DFT results

We ran DFT (r2SCAN) on a complex of an arsenic-on-gallium antisite and a gallium-on-arsenic antisite (As_Ga–Ga_As) in zinc-blende GaAs (in the q = 0 charge state) and found that its net Bader charge of one arsenic atom located 1.2 Å from the centre of the defect is -0.02 e, its net Bader charge of one gallium atom located 1.2 Å from the centre of the defect is 0.08 e, its mean Bader charge on 3 Ga atoms at 3.0 Å from the defect centre is 0.45 e, its mean Bader charge on 3 As atoms at 3.2 Å from the defect centre is -0.46 e, its mean Bader charge on 5 Ga atoms at 4.2 Å from the defect centre is 0.66 e and its mean Bader charge on 3 As atoms at 5.0 Å from the defect centre is -0.67 e.
When aluminum-site tin (Sn_Al) in cubic AlAs (charge +1, atom: As with 3 Al at 2.47 Å and 1 Sn at 2.60 Å, 2.6 Å from the defect) is calculated with DFT (r2SCAN), the ground-state Bader charge of As is -1.57 e and the defect-induced change in the Bader charge on arsenic is 0.42 e.